formula, symmetry, case, method, remark, result
Sr2Cu2Zn, Immm, "(100) surface, 6.3 Å film", r²SCAN+SOC, -, electronic density of states near the Fermi level (within about 0.2 eV) 0.635 states/eV per atom
Pt8Cu3AgGa4, Immm, -, SG4, -, calculated band gap 0.00 eV
Cs2RbGaF6, Fm-3m, "oxygen-for-fluorine substitution, 1 in 18", DFT-PBEsol, -, substitution energy E_sub 4.08 eV
Hf6MnSn2, P-62m, "bismuth-for-tin substitution, 1 in 6", r²SCAN+rVV10, doubtful, substitution energy E_sub 0.57 eV
La2CoAl8, Cmmm, "Ga substituting for Al (site 3 of 3), 1 in 24", DFT-r2SCAN, -, substitution energy E_sub -0.01 eV
Hf2ZrC2, R-3m, "nitrogen-for-carbon substitution, 1 in 14", DFT-r2SCAN, -, unit cell dimension a 3.303 Å; unit-cell parameter c 23.98 Å; average distance from the dopant site to its 6 nearest neighbors 2.304 Å; change in average atomic volume -0.575 %
Ti3CrPt12, P4/mmm, "zirconium-for-titanium substitution (site 2 of 2), 1 in 6", DFT-r2SCAN, -, electronic density of states near the Fermi level (within about 0.4 eV) 0.561 states/eV per atom; spin polarisation near the Fermi level 30.44 %; total magnetization of the cell 7.159 μB; maximum atom-resolved spin moment 3.533 μB
In3Ga2P5, Cm, "Cd substituting for In (site 1 of 3), 1 in 9", PET-OMat-S (machine-learned potential), -, substitution energy E_sub 0.65 eV
TaVWMo, Cmmm, -, DFT-r2SCAN, -, atomic volume 15.7 Å^3/atom
RuBiSb, P21/c, "(110) surface, 8.7 Å film", DFT-PBEsol, -, surface energy 1.29 J/m2
CaBiO3, P21/c, "(010) surface, 6.0 Å film", DFT-HSE06, -, calculated direct band gap 2.400 eV
La2Co3Ir3Rh4, Imm2, -, PBEsol+DMFT, -, calculated band gap 0.00 eV